DFT results

At the DFT (r2SCAN) level, the (011) surface of Hf3SnC in Cmcm shows a surface formation energy of 1.83 J m-2.
According to DFT (r2SCAN), Zr₂AgCd in P4/mmm has a modulus of elasticity in shear of 40 GPa and a Young's modulus of 106 GPa.
According to DFT (r2SCAN), a (100)-oriented Cu₉Al₂₇As₁₈TeSe₁₇ surface in Pmm2 has a surface formation energy of 0.75 J m-2.
According to DFT (r2SCAN), Y₃₆Ir₁₂O₁₁ in P2/m (non-spin-polarized) has a volume of 20.8 A^3/atom.